[r²SCAN] trigonal Cd₂MgSTe₂ [No. 156], In_Cd defect (next to 3 S and 1 Te), 1 in 8: unit-cell edge length a = 4.488 Å, unit cell dimension c = 10.88 Å, mean distance between the dopant and its 4 nearest neighbours = 2.783 Å, relative change in volume per atom = 1.231 %
[HSE06] BiAs2S4 [P1]: calculated widest DOS gap near the Fermi level E_F = 1.964 eV, calculated energy gap between occupied and unoccupied states = 1.964 eV